Simulation summary

Compound & Case & Theory & Remark & Core-level Hf 4f7/2 binding energy (from the vacuum level of the adsorbate-free surface, calibrated to one measured line) [eV] \\
\hline
amorphous HfO$_2$ with a surface OH density of 6.7 nm⁻² & surface Hf atom (bonded to 6 O, and to C of the adsorbate; 3.8 Å below the adsorbate-free surface's top heavy atom) beside intact adsorbed CF2, adsorbed at a surface density of 0.84 × 10¹⁴ per cm² & HSE06 ΔSCF on r²SCAN+rVV10 geometries & its lab check passed, but had no case like this; one small patch, and a learned potential made the glass; partly dissociated, with a bond stretched by over 18%; its calibration, in a metal, may not carry over; at best metastable, as a reacted form is lower; a bond of the surface opens; less sure for a transition metal in a compound & 20.49 \\